Calculated properties

| compound | case | method | remark | result |
|---|---|---|---|---|
| siloxane-terminated bare α-quartz SiO2(0001) | one impact of a neutral 50 eV Ar atom, incident along the normal, on a line that passes 1.66 Å from O at the top and 1.59 Å from O 0.2 Å below the top, slab at 0 K, depths below the host's highest atom, negative above it | r²SCAN molecular dynamics | one trajectory, not a mean | projectile–nearest-atom separation at 0.8 fs 3.32 Å; projectile–nearest-atom separation at 5 fs 2.78 Å; projectile–nearest-atom separation at 9.2 fs 2.30 Å; projectile–nearest-atom separation at 13.5 fs 1.95 Å; projectile–nearest-atom separation at 18.2 fs 1.79 Å; projectile–nearest-atom separation at 23.3 fs 1.94 Å |
| bare (110) face of Mo | one impact of a neutral 35 eV Ar atom, incident along the normal, aimed at a point 0.1 Å from the middle of the widest gap between the top atoms, on a line that passes 1.56 Å from Mo at the top and 1.72 Å from Mo at the top, slab at 0 K, depths below the host's highest atom, negative above it | r²SCAN molecular dynamics | one trajectory, not a mean | projectile–nearest-atom separation at 34.9 fs 1.74 Å; projectile–nearest-atom separation at 47.7 fs 1.69 Å; projectile–nearest-atom separation at 71 fs 2.46 Å; projectile–nearest-atom separation at 103.4 fs 2.85 Å; projectile–nearest-atom separation at 132.3 fs 3.55 Å; projectile–nearest-atom separation at 160.6 fs 4.57 Å |
| rearranged amorphous Si3N4 with NH2 and NH groups | one impact of a neutral 35 eV Ar atom, incident along the normal, aimed at a point 0.1 Å from the highest Si atom, on a line that passes 0.60 Å from H 0.7 Å above the top and 0.66 Å from N at the top, slab at 0 K, depths below the host's highest atom, negative above it | r²SCAN molecular dynamics | one trajectory, not a mean; a learned potential made the glass | projectile–nearest-atom separation at 30.4 fs 2.22 Å; projectile–nearest-atom separation at 40.7 fs 1.95 Å; projectile–nearest-atom separation at 63.2 fs 2.31 Å; projectile–nearest-atom separation at 101.8 fs 2.39 Å; projectile–nearest-atom separation at 171.1 fs 2.62 Å; projectile–nearest-atom separation at 200.7 fs 3.18 Å |
| one-layer-thick 2D WS2 | one impact of a neutral 25 eV Ar atom, incident along the normal, aimed at a point 0.1 Å from the highest W atom, on a line that passes 1.77 Å from S at the top and 1.80 Å from S at the top, slab at 0 K, depths below the host's highest atom, negative above it | r²SCAN molecular dynamics | one trajectory, not a mean | projectile–nearest-atom separation at 48.3 fs 2.12 Å; projectile–nearest-atom separation at 63.7 fs 2.90 Å; projectile–nearest-atom separation at 76.7 fs 2.97 Å; projectile–nearest-atom separation at 88.8 fs 3.06 Å; projectile–nearest-atom separation at 100.4 fs 3.31 Å; projectile–nearest-atom separation at 111.8 fs 3.80 Å |
| H-terminated Si(100)-(2×1) (one H per dimer atom) | one impact of a neutral 50 eV Ar atom, incident along the normal, on a line that passes 0.35 Å from H 1.4 Å above the top and 0.28 Å from Si at the top, slab at 0 K, depths below the host's highest atom, negative above it | r²SCAN molecular dynamics | one trajectory, not a mean | projectile–nearest-atom separation at 0.8 fs 2.94 Å; projectile–nearest-atom separation at 5 fs 2.31 Å; projectile–nearest-atom separation at 9.2 fs 1.75 Å; projectile–nearest-atom separation at 13.5 fs 1.47 Å; projectile–nearest-atom separation at 18 fs 1.85 Å; projectile–nearest-atom separation at 23.1 fs 1.43 Å |
| AlN(0001) with a 75:25 NH2/NH3 termination of the top Al atoms | one impact of a neutral 25 eV Ar atom, incident along the normal, aimed at a point 0.1 Å from the highest Al atom, on a line that passes 0.75 Å from H 0.6 Å above the top and 0.90 Å from H 0.5 Å above the top, slab at 0 K, depths below the host's highest atom, negative above it | r²SCAN molecular dynamics | one trajectory, not a mean | projectile–nearest-atom separation at 1.2 fs 2.97 Å; projectile–nearest-atom separation at 7.1 fs 2.35 Å; projectile–nearest-atom separation at 13 fs 1.84 Å; projectile–nearest-atom separation at 20.3 fs 1.76 Å; projectile–nearest-atom separation at 32.4 fs 1.74 Å; projectile–nearest-atom separation at 56.9 fs 2.28 Å |
| adsorbate-free monoclinic HfO2(-111) | one impact of a neutral 5 eV Cl atom, incident along the normal, on a line that passes 0.80 Å from O 1.2 Å below the top and 1.59 Å from Hf 1.2 Å below the top, slab at 0 K, depths below the host's highest atom, negative above it | r²SCAN molecular dynamics | one trajectory, not a mean | projectile–nearest-atom separation at 83.7 fs 2.56 Å; projectile–nearest-atom separation at 104.7 fs 2.77 Å; projectile–nearest-atom separation at 146.4 fs 2.83 Å; projectile–nearest-atom separation at 211.6 fs 2.39 Å; projectile–nearest-atom separation at 322.6 fs 2.36 Å; projectile–nearest-atom separation at 406.6 fs 2.43 Å |
| Cl-terminated Si0.5Ge0.5(100)-(2×1) (one Cl per dimer atom) | one impact of a neutral 25 eV Ar atom, incident along the normal, aimed at a point 0.1 Å from the highest Si atom, on a line that passes 0.64 Å from Cl 1.9 Å above the top and 0.10 Å from Si at the top, slab at 0 K, depths below the host's highest atom, negative above it | r²SCAN molecular dynamics | one trajectory, not a mean | projectile–nearest-atom separation at 43.1 fs 2.66 Å; projectile–nearest-atom separation at 60.6 fs 2.28 Å; projectile–nearest-atom separation at 129.9 fs 3.05 Å; projectile–nearest-atom separation at 255.3 fs 3.63 Å; projectile–nearest-atom separation at 381.3 fs 3.34 Å; projectile–nearest-atom separation at 465.3 fs 3.46 Å |
| bare amorphous Al2O3 | one impact of a neutral 35 eV Ar atom, incident along the normal, on a line that passes 0.79 Å from O 0.6 Å below the top and 0.88 Å from Al 1.2 Å below the top, slab at 0 K, depths below the host's highest atom, negative above it | r²SCAN molecular dynamics | one trajectory, not a mean; a learned potential made the glass | projectile–nearest-atom separation at 1 fs 3.36 Å; projectile–nearest-atom separation at 6 fs 2.73 Å; projectile–nearest-atom separation at 11 fs 2.14 Å; projectile–nearest-atom separation at 16.1 fs 1.69 Å; projectile–nearest-atom separation at 23 fs 1.56 Å; projectile–nearest-atom separation at 24.3 fs 1.54 Å |
| clean TiN(100) | one impact of a neutral 25 eV F atom, incident along the normal, on a line that passes 1.08 Å from N at the top and 1.12 Å from Ti 0.2 Å below the top, slab at 0 K, depths below the host's highest atom, negative above it | r²SCAN molecular dynamics | one trajectory, not a mean | projectile–nearest-atom separation at 0.5 fs 2.92 Å; projectile–nearest-atom separation at 4.3 fs 2.35 Å; projectile–nearest-atom separation at 8 fs 1.85 Å; projectile–nearest-atom separation at 11.9 fs 1.46 Å; projectile–nearest-atom separation at 14.8 fs 1.30 Å; projectile–nearest-atom separation at 18.8 fs 1.54 Å |